Computed values

When ZrCl4 adsorbed on AlN(0001) with 3/4 ML F (three F per four top Al atoms) (molecular adsorbate, areal density 1.00 nm⁻²) is calculated with r2SCAN+rVV10 (remark: the slab has an unscreened polarization field; a bond of the surface opens), the shortest adsorbate–surface Cl–Al distance is 2.29 Å, the shortest adsorbate–surface Zr–F distance is 2.13 Å and the largest Δd(Zr-Cl) on adsorption is 0.341 Å. We ran r2SCAN+rVV10 on SiMe3Cl adsorbed on bare α-Al2O3(1-102) (coverage 0.82 per nm², intact) (remark: at best metastable, as a reacted form is lower in r2SCAN+rVV10) and found that its shortest adsorbate–surface Cl–Al distance is 2.49 Å and its largest Δd(Si-Cl) on adsorption is 0.060 Å.